When GaPOS3 (#1) is calculated with DFT (r2SCAN) (remark: signs depend on the cell's orientation), the piezoelectric constant d31 is 4.2 pC/N, the piezoelectric constant d32 is -1.7 pC/N, the piezoelectric constant d33 is -2.3 pC/N, the piezoelectric constant d34 is -1.6 pC/N, the piezoelectric constant d35 is 2.5 pC/N and the piezoelectric constant d36 is 11.1 pC/N.

We ran r²SCAN+U and HSE06 on Bi2CuMnO6 (#5) (remark: signs depend on the cell's orientation) and found that its piezoelectric constant d34 is -19.8 pC/N and its piezoelectric constant d36 is -2.3 pC/N.

We ran DFT (r2SCAN) on ordered Sc0.125Ga0.875N (#8) (remark: signs depend on the cell's orientation) and found that its piezoelectric constant d11 is 4.0 pC/N, its piezoelectric constant d12 is -2.0 pC/N, its piezoelectric constant d13 is -1.8 pC/N, its piezoelectric constant d15 is 0.2 pC/N, its piezoelectric constant d24 is 0.9 pC/N and its piezoelectric constant d26 is -3.3 pC/N.

We ran DFT (r2SCAN) on SrLaMgTaO6 (#7) (remark: signs depend on the cell's orientation) and found that its piezoelectric constant d11 is -1.3 pC/N, its piezoelectric constant d12 is 0.3 pC/N, its piezoelectric constant d13 is 0.4 pC/N, its piezoelectric constant d15 is 1.8 pC/N, its piezoelectric constant d24 is -2.6 pC/N and its piezoelectric constant d26 is -1.8 pC/N.

We ran r²SCAN+U and HSE06 on CoTi3Sn2(PO4)6 (#1) (remark: signs depend on the cell's orientation) and found that its piezoelectric constant d11 is 0.1 pC/N, its piezoelectric constant d12 is 0.1 pC/N, its piezoelectric constant d13 is 0.1 pC/N, its piezoelectric constant d14 is 0.0 pC/N, its piezoelectric constant d15 is -5.7 pC/N and its piezoelectric constant d16 is 1.4 pC/N.

When ZnSiSb2 (I-42d) is calculated with r²SCAN+rVV10 and r²SCAN (remark: signs depend on the cell's orientation), the piezoelectric constant d14 is -0.7 pC/N and the piezoelectric constant d36 is -2.5 pC/N.

When Sr2ZnAs2 (#36) is calculated with r²SCAN+rVV10 and r²SCAN (remark: signs depend on the cell's orientation), the piezoelectric constant d15 is -2.2 pC/N, the piezoelectric constant d24 is -18.9 pC/N, the piezoelectric constant d31 is -0.6 pC/N, the piezoelectric constant d32 is -25.7 pC/N and the piezoelectric constant d33 is 29.6 pC/N.

When Be2Ge2As3P (#5) is calculated with DFT (r2SCAN) (remark: signs depend on the cell's orientation), the piezoelectric constant d34 is -1.4 pC/N and the piezoelectric constant d36 is -1.1 pC/N.

We ran DFT (r2SCAN) on In7RhGeO8 (#216) (remark: signs depend on the cell's orientation) and found that its piezoelectric constant d14 is -12.3 pC/N.

We ran DFT (r2SCAN) on CuCdAlS3 (#8) (remark: signs depend on the cell's orientation) and found that its piezoelectric constant d31 is -0.7 pC/N, its piezoelectric constant d32 is 1.7 pC/N, its piezoelectric constant d33 is -0.5 pC/N and its piezoelectric constant d35 is -3.6 pC/N.

We ran r²SCAN+U and HSE06 on huntite-type terbium iron borate (remark: signs depend on the cell's orientation) and found that its piezoelectric constant d11 is -9.0 pC/N and its piezoelectric constant d14 is 17.3 pC/N.

We ran r²SCAN+rVV10 and r²SCAN on Y2Ag2Te3S (Cm) (remark: signs depend on the cell's orientation) and found that its piezoelectric constant d11 is 3.8 pC/N, its piezoelectric constant d12 is 0.6 pC/N, its piezoelectric constant d13 is -3.5 pC/N, its piezoelectric constant d15 is -4.6 pC/N, its piezoelectric constant d24 is -4.4 pC/N and its piezoelectric constant d26 is -6.2 pC/N.

We ran r²SCAN+rVV10 and r²SCAN on gallium telluride (GaTe) (#160) (remark: signs depend on the cell's orientation) and found that its piezoelectric constant d15 is 2.9 pC/N, its piezoelectric constant d22 is -1.9 pC/N, its piezoelectric constant d31 is -0.2 pC/N and its piezoelectric constant d33 is 2.2 pC/N.

When VRuAs (#216) is calculated with DFT (r2SCAN) (remark: signs depend on the cell's orientation), the piezoelectric constant d14 is -22.0 pC/N.

We ran DFT (r2SCAN) on MgBe2Se3 (Cc) (remark: signs depend on the cell's orientation) and found that its piezoelectric constant d11 is 0.1 pC/N, its piezoelectric constant d12 is -0.6 pC/N, its piezoelectric constant d13 is 0.5 pC/N, its piezoelectric constant d15 is -1.3 pC/N, its piezoelectric constant d24 is -1.6 pC/N and its piezoelectric constant d26 is -0.7 pC/N.

When Zr2Ni2InSb (I-42d) is calculated with DFT (r2SCAN) (remark: signs depend on the cell's orientation), the piezoelectric constant d14 is 1.3 pC/N and the piezoelectric constant d36 is 1.1 pC/N.

When SrZnF4 (Cmc21) is calculated with DFT (r2SCAN) (remark: signs depend on the cell's orientation), the piezoelectric constant d15 is 1.7 pC/N, the piezoelectric constant d24 is 37.9 pC/N, the piezoelectric constant d31 is 3.6 pC/N, the piezoelectric constant d32 is 2.4 pC/N and the piezoelectric constant d33 is -8.3 pC/N.

We ran r²SCAN and PBEsol+U on Sr6Fe(CN2)2N3 (P21212) (remark: signs depend on the cell's orientation) and found that its piezoelectric constant d14 is -18.9 pC/N, its piezoelectric constant d25 is -12.7 pC/N and its piezoelectric constant d36 is -10.0 pC/N.

We ran r²SCAN+rVV10 and r²SCAN on Ag2(NH3)4SO4 (P-421c) (remark: signs depend on the cell's orientation) and found that its piezoelectric constant d14 is 3.3 pC/N and its piezoelectric constant d36 is 2.9 pC/N.

We ran r²SCAN+U and HSE06 on MnSb3(PO4)6 (#1) (remark: signs depend on the cell's orientation) and found that its piezoelectric constant d21 is 0.7 pC/N, its piezoelectric constant d22 is -0.8 pC/N, its piezoelectric constant d23 is 0.4 pC/N, its piezoelectric constant d24 is -2.3 pC/N, its piezoelectric constant d25 is -2.9 pC/N and its piezoelectric constant d26 is -1.3 pC/N.

When Ba6Nb2O11 (P1) is calculated with DFT (r2SCAN) (remark: signs depend on the cell's orientation), the piezoelectric constant d31 is -0.4 pC/N, the piezoelectric constant d32 is 0.5 pC/N, the piezoelectric constant d33 is -0.2 pC/N, the piezoelectric constant d34 is 1.6 pC/N, the piezoelectric constant d35 is -0.5 pC/N and the piezoelectric constant d36 is 0.4 pC/N.

We ran DFT (r2SCAN) on Zn4BeS5 (#119) (remark: signs depend on the cell's orientation) and found that its piezoelectric constant d15 is -1.1 pC/N and its piezoelectric constant d31 is -0.8 pC/N.

We ran r²SCAN+rVV10 and r²SCAN on Sr2CaP2 (#36) (remark: signs depend on the cell's orientation) and found that its piezoelectric constant d15 is 8.8 pC/N, its piezoelectric constant d24 is -2.8 pC/N, its piezoelectric constant d31 is 3.2 pC/N, its piezoelectric constant d32 is -4.3 pC/N and its piezoelectric constant d33 is 2.6 pC/N.

We ran DFT (r2SCAN) on CaGeS2 (#26) (remark: signs depend on the cell's orientation) and found that its piezoelectric constant d15 is -17.8 pC/N, its piezoelectric constant d24 is -27.8 pC/N, its piezoelectric constant d31 is 12.6 pC/N, its piezoelectric constant d32 is -19.5 pC/N and its piezoelectric constant d33 is -18.5 pC/N.